DFT (PBEsol) gives AlBiS2 (010) in P2/c (film thickness 10.5 Å) a calculated energy band gap of 0.00 eV. evGW0@r²SCAN predicts that the (110) surface of Rb2Te5 in C2/m (6.7 Å film) has a calculated energy band gap of 2.80 eV.